DFT results

CsIrSe2 (R-3m) by r2SCAN meta-GGA => hole mass (harmonic mean over directions) 0.697 m_e
ZrSnPtS6 (P3m1) by r2SCAN meta-GGA => hole mass (harmonic mean over directions) 1.393 m_e
Al4TiGeO10 (Amm2) by DFT (PBEsol) => hole mass (harmonic mean over directions) 1.274 m_e, shear modulus (Hill average) 99.38 GPa, Young's modulus (Hill average) 255.5 GPa, Poisson's ratio (Hill average) 0.285, longitudinal speed of sound in a polycrystal 9.088 km/s
GaAl6As5Sb2 (R3m) by SCAN+rVV10 => hole mass (harmonic mean over directions) 0.237 m_e
SrAl2O4 (Ama2) by HSE06 hybrid DFT (remark: doubtful) => hole mass (harmonic mean over directions) 1.893 m_e
B2NP (Pmc2_1) by r²SCAN+D3(BJ) => hole mass (harmonic mean over directions) 0.297 m_e
Cu2AlGaSe2Te2 (C2) by r2SCAN meta-GGA => hole mass (harmonic mean over directions) 0.266 m_e, highest zone-centre vibration of the computed cell 329.4 cm⁻¹, energy of mixing from CuAlSeTe and CuGaSeTe in the I212121 structure 0.752 meV/atom
PoGa2S4 (I4/m) by TASK (remark: doubtful) => hole mass (harmonic mean over directions) 1.158 m_e
NaLi2BiCl6 (R3) by r2SCAN meta-GGA => hole mass (harmonic mean over directions) 2.358 m_e
RbLiWO4 (I-4) by mBJ (remark: doubtful) => hole mass (harmonic mean over directions) 6.189 m_e
MgGa2GeN4 (I-4) by DFT (PBEsol) (remark: doubtful) => hole mass (harmonic mean over directions) 0.486 m_e
Mg5Se2Te3 (I-4m2) by DFT-LDA (remark: doubtful) => hole mass (harmonic mean over directions) 0.475 m_e
Al2GeS (I-42d) by SG4 => hole mass (harmonic mean over directions) 0.527 m_e, shear modulus (Hill average) 31.42 GPa, Young's modulus (Hill average) 81.67 GPa, elastic constant C11 91.65 GPa, elastic constant C12 58.31 GPa
ordered AgI0.75Br0.25 (I-42m) by DFT (PBEsol) => hole mass (harmonic mean over directions) 0.384 m_e, shear modulus (Hill average) 5.86 GPa, Young's modulus (Hill average) 16.64 GPa, elastic constant C11 38.71 GPa, elastic constant C12 32.60 GPa
strontium metaplumbate (SrPbO3) (C2/m) by DFT (PBEsol) => hole mass (harmonic mean over directions) 1.870 m_e, shear modulus (Hill average) 20.84 GPa, Young's modulus (Hill average) 58.08 GPa, highest zone-centre vibration of the computed cell 585.5 cm⁻¹, Poisson's ratio (Hill average) 0.393, longitudinal speed of sound in a polycrystal 4.124 km/s
Pb2SnCl6 (R-3m) by r2SCAN meta-GGA => hole mass (harmonic mean over directions) 1.862 m_e
SrCd2F6 (P-31m) by DFT-LDA => hole mass (harmonic mean over directions) 3.467 m_e, shear modulus (Hill average) 18.94 GPa, Young's modulus (Hill average) 51.85 GPa, elastic constant C11 110.1 GPa, elastic constant C12 73.12 GPa
InGa4P3As2 (I-4m2) by mBEEF => hole mass (harmonic mean over directions) 0.188 m_e
In4AlAsP4 (R3m) by DFT (PBEsol) => hole mass (harmonic mean over directions) 0.138 m_e, shear modulus (Hill average) 32.86 GPa, Young's modulus (Hill average) 84.82 GPa, elastic constant C11 117.8 GPa, elastic constant C12 45.40 GPa
AlIn2GaO4F4 (Cm) by r2SCAN meta-GGA (remark: doubtful) => hole mass (harmonic mean over directions) 5.287 m_e
LaBiIn2O6 (Imm2) by r2SCAN meta-GGA (remark: doubtful) => hole mass (harmonic mean over directions) 3.795 m_e
Hf2Ir2BiSb (P-4m2) by DFT-LDA => hole mass (harmonic mean over directions) 0.193 m_e, shear modulus (Hill average) 69.80 GPa, Young's modulus (Hill average) 184.2 GPa, elastic constant C11 265.4 GPa, elastic constant C12 119.7 GPa
Al5P3As2 (I-4m2) by DFT (PBEsol) => hole mass (harmonic mean over directions) 0.315 m_e, shear modulus (Hill average) 43.18 GPa, Young's modulus (Hill average) 110.0 GPa, elastic constant C11 147.4 GPa, elastic constant C12 34.25 GPa
K3RbCdAs2 (R3m) by DFT (PBEsol) => hole mass (harmonic mean over directions) 1.772 m_e, shear modulus (Hill average) 7.53 GPa, Young's modulus (Hill average) 19.39 GPa, elastic constant C11 27.29 GPa, elastic constant C12 9.53 GPa